DFT results

Task: estimate the HSEsol result for the (100) surface of TiNb5 (Cmmm) (4.6 Å film).
Answer: work function 4.5 eV

Task: estimate the PBEsol result for the (110) tetragonal ordered SrMg₀.₅Zn₀.₅ surface (P4/mmm) (thickness t = 5.5 Å).
Answer: work function 2.7 eV

Task: estimate the EV93 result for the (110) cubic AlOs surface (Pm3̄m) (thickness t = 8.5 Å).
Answer: work function 4.4 eV

Task: estimate the r2SCAN+SOC result for the (100) monoclinic CaSr₆Ba₂ surface (C2/m) (thickness t = 6.2 Å).
Answer: work function 2.5 eV